Computed values

a 6-atom Al cluster on Ta(110), lowest form found, unreacted with the surface
functional: RPBE
remark: the same calculation in r2SCAN+rVV10 missed its lab check
E_b = [n E_adatom/slab − E_cluster/slab − (n − 1) E_slab]/n: 0.34 eV
E_(N−1) + E_1 − E_N (adsorbed clusters and isolated adatom): 0.43 eV
energy per atom relative to the bulk metal: -0.48 eV
binding energy per atom relative to free atoms (positive = bound): 3.64 eV
energy to split into supported clusters of 4 and 2 atoms: 0.52 eV
energy to split into supported clusters of 3 and 3 atoms: 0.67 eV

indium gallium zinc oxide (P2/m), N_O-Si_Ga pair, Ga and Zn ordered in rows, charge 0, on the O site with 2 Ga at 1.90 Å and 2 Zn at 1.99 to 2.34 Å, atom: Si with 3 O at 1.66 to 1.69 Å and 1 N at 1.70 Å, part of the defect
functional: r²SCAN
ground-state q_Bader(Si): 3.16 e

a-InZnO (In:Zn = 1:3), O atom (bonded to 1 In and 3 Zn; 2.81 Å from the defect) at interstitial H (charge -1; as a hydroxyl; nearest metals Zn at 2.3 Å, Zn at 2.3 Å, Zn at 2.4 Å, Zn at 2.5 Å and Zn at 2.7 Å)
functional: r²SCAN
remark: not checked against measurements; a learned potential made the glass; it may ionize in a larger cell; metals trap two of the electrons, and in HSE06 such forms are almost never as stable as charge +1; includes a lasting rearrangement of the glass; without the cell's charged background, about 0.2 eV higher per unit of positive charge; with the core hole its sign may differ
initial-state chemical shift of the O 1s binding energy from its mean in the defect-free film: 0.03 eV
change in the atom's initial-state O 1s binding energy on introducing the defect: -0.04 eV

zinc blende aluminium arsenide, Mg_Al defect, -1 charge state, 1 × 10²⁰ defects per cm³, at 300 K within the relaxation time approximation, excluding scattering by free carriers
functional: PBEsol (partly with r2SCAN force constants) + T-matrix and Boltzmann transport
remark: the same calculation in r2SCAN missed its lab check on dopants that give free carriers; the defect's scattering is probably a little low
frequency up to which the spectral thermal conductivity integrates to 50% of κ_lat: 1.6 THz
phonon MFP at 50% thermal conductivity accumulation: 370 nm

Ru(10-15): cyclo[CH(O)CHCHCHCH]* → cyclo[CCH(O)CHCHCH]* + H*
functional: harmonic transition-state theory on RPBE//rev-vdW-DF2
log10(k_1/s⁻¹), forward step, T = 200 °C: 2.9
log10(k_1/s⁻¹), forward step, T = 300 °C: 4.6
log10(k_1/s⁻¹), forward step, T = 400 °C: 5.9
log10 of the reverse rate constant in s⁻¹ at 300 °C, per site at unit coverages: 7.1

bare Pt(111), reaction Mo(CO)6 → Mo(CO)5* + CO* (dissociative adsorption), 1.07 nm² cell
functional: transition-state theory on RPBE//r2SCAN+rVV10
remark: r2SCAN+rVV10 missed its lab check on barriers; its electronic state is in doubt
log10 k (s⁻¹) for barrier crossing from the adsorbed state, 100 °C: 11.7
log10 k (s⁻¹) for barrier crossing from the adsorbed state, 200 °C: 12.0
log10 k (s⁻¹) for barrier crossing from the adsorbed state, 300 °C: 12.1
log10 k (s⁻¹) for barrier crossing from the adsorbed state, 400 °C: 12.2

substitutional defect (O2)_Se in an unsupported 2H-MoSe2 monolayer
functional: r2SCAN+rVV10
remark: such values missed their lab check
(+1/0) level relative to the valence band maximum: -0.30 eV
donor ionization energy (+1/0): 1.87 eV
position of the +1/0 defect transition level relative to E_vac: -5.88 eV
acceptor ionization energy (0/−1): 1.78 eV
(0/−1) level's depth below the conduction band minimum: -0.21 eV
position of the 0/-1 defect transition level relative to E_vac: -3.80 eV

gas-phase dissociative electron attachment e⁻ + HfCpF → HfF + Cp⁻
functional: PBE0-D3(BJ)//ωB97X-D3(BJ)
remark: not checked against measurements
0 K thermochemical limit for the reaction: 2.61 eV

wurtzite indium mononitride (P63mc), Mo_In defect, atoms exchanged with reservoirs of the pure elements
functional: rev-vdW-DF2 with HSE06 band edges
remark: an unsure finite-size correction; not checked against measurements
defect formation enthalpy with the Fermi energy at midgap: -3.03 eV
equilibrium charge state for a mid-gap Fermi level: 3 e

Si(100)-(2×1) with one Cl on each dimer atom and adsorbed SiHCl3, undissociated, 0.85 molecules/nm²
functional: ωB97M-V//r2SCAN+rVV10
remark: not checked against measurements
E_ad (negative values indicate attraction to the surface): -0.31 eV

reaction Al(CH3CH(CH2)CH3)2(hfac)* → Al(CH3CH(CH2)CH3)(hfac)* + CH3CH(CH2)CH3* on Al-terminated θ-CuAl2(001), hfac: hexafluoroacetylacetonate
functional: harmonic transition-state theory on RPBE//rev-vdW-DF2
remark: further bonds break past the saddle
log10(k_1/s⁻¹), forward step, T = 200 °C: 8.8
log10(k_1/s⁻¹), forward step, T = 300 °C: 9.6
log10(k_1/s⁻¹), forward step, T = 400 °C: 10.1
log10 of the reverse rate constant in s⁻¹ at 300 °C, per site at unit coverages: 3.0
log₁₀ of the surface reaction probability per collision from the gas phase at 300 °C: -7.3

the aqueous cleavage of the Si-C bond of SiF3-CH3 (a cluster model of a low-k organosilicate) by two HF, 3 further explicit waters, etchant at 1 mol/L, its parts already together, associative path
functional: ωB97M-V/C-PCM//B3LYP-D4
remark: this method missed its lab check
ΔG(separated reactants → reactant complex) at 25 °C: 37.8 kJ mol⁻¹
Gibbs free energy of the first transition state (Si-F bond formation and H transfer) relative to the separated reactants at 25 °C: 56.1 kJ mol⁻¹
Gibbs energy of the addition intermediate at 25 °C measured from the isolated reactants: 51.3 kJ mol⁻¹
Gibbs energy of the second transition state relative to the separated reactants (Si-F forms, Si-C breaks and H transfer, 25 °C): 154.6 kJ/mol
G_rel of the product complex (25 °C, reference: infinitely separated reactants): -76.6 kJ mol⁻¹

aqueous conversion of [Ni(NO2)(H2O)4]⁺ (distorted octahedral, triplet, ligand bound by 2 O) to [Ni(NO2)(H2O)5]⁺ (octahedral, triplet, ligand bound by 1 N), balanced by liquid water; ligand, in any protonation state: nitrite
functional: ωB97M-V/SMD//B3LYP-D4 with no outer waters
remark: not checked against measurements
standard free energy change ΔG° at 25 °C: 3.6 kJ mol⁻¹

amorphous SiO2 surface bearing 4.1 OH groups per nm², reaction [C4H10O3P]* + Mo(cht)(CO)3 → [C4H10O3P]Mo(cht)(CO)2* + CO (Mo(cht)(CO)3 = tricarbonyl(cycloheptatriene)molybdenum) at a full inhibitor layer of butylphosphonic acid (bound by BuPO3H2 + OH* → PC4H10O3* + H2O; 3.4 per nm²), less one molecule per cell,, supercell area 1.45 nm², p_gas = 10 Pa
functional: transition-state theory on optB88-vdW//r2SCAN+rVV10
remark: not checked against measurements; an unconfirmed saddle; one patch of a glass that a learned potential made; the separated products may be too high; the slab has a lower form; with estimated vibrations
log10 of the site-normalised net rate (s⁻¹) at 150 °C, parallel reactions not considered: -5.1
log10 of the site-normalised net rate (s⁻¹) at 250 °C, parallel reactions not considered: -4.3
log10 of the site-normalised net rate (s⁻¹) at 350 °C, parallel reactions not considered: -3.7

GaN(11-20) surface without adsorbates, reaction Sc (adatom) + Ga (top layer) → Sc (top layer) + Ga (adatom) (an adatom's exchange into the top layer), 1.14 nm² surface cell
functional: HSE06-D3(BJ)//r2SCAN+rVV10
remark: not checked against measurements
reaction energy (negative = exothermic): -1.93 eV
reaction energy for forming the product at the most favorable site found: -2.09 eV

appearance of H⁺ from gaseous GeH2(CO) under electron impact (co-products: GeH(CO) + 2 e⁻)
functional: CCSD(T)//ωB97X-D3(BJ)
remark: not checked against measurements
0 K thermochemical limit for the reaction: 16.39 eV

ScAl7N8 (Cm), Mg on Sc's site, an ordered alloy, in the growth that favours it most, with chemical potentials relative to the elements of -0.85 eV for Mg and -3.33 eV for Sc
functional: r2SCAN with HSE06 band edges
remark: the host itself is unstable; the chemical potentials are unsure; not checked against measurements
formation energy at the VBM for charge state -1: 2.09 eV
defect formation enthalpy with the Fermi energy at midgap: -0.58 eV

4H-SiC(000-1), with one F on each top C atom, etch step F2(g) → F (near the surface, with no covalent bond to it) + F (on its neighbour Si), with the surface's C-Si parted (the first reaction of F2 near the C-Si back bond of (*Si)3CF), 0.98 nm² surface cell
functional: HSE06-D3(BJ)//r2SCAN+rVV10 with a ωB97M-V cluster correction
remark: not checked against measurements; on the hexagonally stacked one of this polytype's two terraces
pre-reaction adsorption energy, negative for a bound state: -0.06 eV

RhAl (CsCl prototype), Σ3 (112)[1-10] symmetric tilt grain boundary, Cu on Al site, 0.87 nm² per solute atom
functional: GGA-PBEsol
remark: not checked against measurements
impurity segregation energy at the most favourable site with respect to a substitutional lattice site in bulk RhAl (negative = exothermic): -0.09 eV

Ti(CH3CH(CH3)O)3 adsorbed on N/Ti-terminated TiN(100)
functional: rev-vdW-DF2
remark: this method missed its lab check
formation energy ΔE_f with respect to solid titanium and gaseous CH4, H2O and H2: 0.75 eV

clean RuAl(110), W atom (in Cl3W; bonded to 3 Cl, and to 2 Ru and 2 Al of the surface) of reacted WCl5 (split into Cl3W (on Al and Ru) and 2 × Cl (on Al and Ru)), coverage 1.00 × 10¹⁴ cm⁻²
functional: r2SCAN+rVV10
remark: other products may be lower
shortest W–Cl bond length: 2.27 Å
longest W–Cl bond length: 2.41 Å
minimum W–Ru bond distance to the substrate: 2.35 Å
longest W–Ru bond length to the surface: 2.47 Å
minimum W–Al bond distance to the substrate: 3.02 Å
longest W–Al bond length to the surface: 3.06 Å

Mo(110) surface reaction step Al(CH3)3Cl(s) + MoCl3(s) → Al(CH3)2Cl(s) + Mo(CH3)Cl3(s), with (s) denoting an adsorbed surface species
functional: rev-vdW-DF2
remark: this method puts whole depositions too far uphill; a pose with a barely broken bond is lower; a bond is so stretched that an adsorbate may be little more than its pieces
reaction energy relative to isolated adsorbed species, without coadsorbate interactions: -1.51 eV

native oxide of molybdenum, modeled as amorphous MoO3 with 4.1 OH per nm², reaction HfCpCl3 → Hf(C5H5)Cl2* + Cl* (HfCpCl3 = trichloro(cyclopentadienyl)hafnium), 1.46 nm² supercell
functional: HSE06-D3(BJ)//r2SCAN+rVV10
remark: r2SCAN+rVV10 missed its lab check on barriers; from a constrained structure, not a true saddle; one patch of a glass that a learned potential made
activation barrier relative to the adsorbed state: 0.23 eV
apparent activation energy relative to the separated reactants: -0.65 eV

HfO2:Si (Pca2₁, Si on 6.25% of cation sites), one Hf30Si2O64 quasi-random supercell as a single-domain (111) film, equibiaxial strain of -2%, Voigt axes set with 1 on the long axis and 3 on the polarization vector counted from the fluorite structure
functional: GGA-PBEsol
remark: not checked against measurements
e33: -2.13 C/m²
e31: -2.08 C/m²
e32: -1.89 C/m²
e15: -0.41 C/m²
e24: 0.94 C/m²